With DFT (r2SCAN), we obtain for ZrRb2I3Br3 (#166) (at a pressure of 1 GPa) a mean atomic volume of 37.4 Å³/atom.
Calculations on Pd2Co5Fe3 (#156) with EAM (force field) yield a min. optical phonon freq. at Γ (imag. as negative) of 32.94 1/cm.
With rVV10, we obtain for AsCl5 (#14) (remark: without LO-TO splitting) a highest phonon wavenumber at q = 0 (without LO–TO splitting) of 385 1/cm.
Calculations on Zn3Mn2Hf (#123) with hybrid DFT (HSE06) (remark: not the ground state) yield a mean atomic volume of 16.5 Å³/atom.
Calculations on RuIr3Rh4Mn4Si4 (#215) with MACE-MPA-0 (machine-learned potential) yield a min. optical phonon freq. at Γ (imag. as negative) of 82.61 1/cm.
With hybrid DFT (HSE06), we obtain for Zn2MgCd3Se5Te (#8) ([100]–[010] shear strain: +0.75%) a ⟨dNN⟩ of 2.550 angstrom, a d_min(Cd–first shell) of 2.638 angstrom and a longest Cd bond length in the first coordination shell of 2.819 angstrom.
Calculations on SnIrZrLi (#216) with PET-OMat-S (machine-learned potential) yield a mean atomic volume of 17.1 Å³/atom.
With DFT (r2SCAN), we obtain for TaRu4Al3 (Cmmm) a density of 9.939 g/cm^3, a ⟨dNN⟩ of 2.603 angstrom, a length of lattice vector a of 6.050 angstrom, a unit cell dimension b of 12.17 angstrom, a unit-cell parameter c of 6.049 angstrom and an average nearest-neighbor distance at the 8-coordinate Ta site of 2.651 angstrom.
With hybrid DFT (HSE06), we obtain for ScBiCu2Se4 (#25) a ΔE relative to the I-42m configuration of 1.204 meV per atom.
Calculations on Cs2SnBrCl3I2 (Cm) with PBE0-1/3 yield a computed band-gap energy of 3.52 eV.
Calculations on ordered Mg0.25Cd0.75Te (#121) ((110) plane strained biaxially by -0.75%) with hybrid DFT (HSE06) yield a computed smallest direct gap of 1.931 eV, a hole effective mass mh* harmonically averaged over directions of 0.278 m₀, an E_strain of 0.933 meV per atom and a mean in-plane normal stress in the tension-positive convention of -0.486 GPa.
Calculations on ordered Ga0.2Al0.8P0.4As0.6 (#119) with DFT-PBEsol yield a formation enthalpy of -0.45 eV per atom.
With rev-vdW-DF2, we obtain for NbCrSe5 (P21/m) a computed band-gap energy of 0.00 eV.
Calculations on GaIn2Se2S (#156) (at a pressure of 0.5 GPa) with HSE06+D3 yield a relative volume variation of -2.311 %.
Calculations on CuAu3Re (#15) (-3% (100) biaxial strain, out-of-plane dimension fixed) with DFT-PBEsol yield a ⟨dNN⟩ of 2.663 angstrom, a d_min(Cu–first shell) of 2.643 angstrom and a longest Cu bond length in the first coordination shell of 2.943 angstrom.
With SOGGA, we obtain for NbLi3S2Se2 (#35) ((100) plane strained biaxially by +0.8%) an electron effective mass of 1.69 m₀.